1. ordered Hf0.25Ti0.75O2 (C222): r²SCAN (remark: doubtful) hole mass (harmonic mean over directions) 2.394 m_e
2. Pb2TiSnO6 (I4mm), +1% biaxial strain in the (001) plane: PBE hole mass (harmonic mean over directions) 0.738 m_e, energy relative to the unstrained cell 1.411 meV/atom, mean in-plane stress, positive in tension 1.473 GPa
3. Ge2SiN4 (Pm), uniaxial strain ∥ [010]: -1%: LDA (remark: doubtful) hole mass (harmonic mean over directions) 7.046 m_e
4. ScInO3 (R32), +1% biaxial strain in the (0001) plane: PBE hole mass (harmonic mean over directions) 1.614 m_e, energy relative to the unstrained cell 2.567 meV/atom, mean in-plane stress, positive in tension 3.120 GPa
5. La2ScTaO7 (Cmmm), on the lattice of La2LuTaO7: SCAN (remark: doubtful) hole mass (harmonic mean over directions) 1.387 m_e
6. ordered W0.5Mo0.5S2, 2D sheet, in-plane ε_xx = ε_yy = +0.5%: GFN1-xTB (tight binding) hole mass (harmonic mean over directions) 1.127 m_e, energy relative to the unstrained cell 0.584 meV/atom, mean in-plane stress, positive in tension 0.602 N/m
7. ordered Mg0.5Zn0.5O (Pmn2_1): PBE (remark: doubtful) hole mass (harmonic mean over directions) 0.914 m_e
8. Ta2SrBa3O9 (P6_3/mmc), (10-10) plane strained biaxially by -2.4%, remaining dimensions unchanged: PBEsol hole mass (harmonic mean over directions) 2.648 m_e, energy relative to the unstrained cell 13.88 meV/atom, mean in-plane stress, positive in tension -5.653 GPa